{"formula": "Ge8S3Se5", "sg": "C2/m, monoclinic", "xc": "PET-MAD-S 1.6 (machine-learned potential)", "volume [Å3/atom]": 21.5}
{"formula": "Ag2Br3", "sg": "R-3c, rhombohedral", "xc": "PET-OMAD-S (machine-learned potential)", "formation energy from the elements [eV per atom]": -0.37}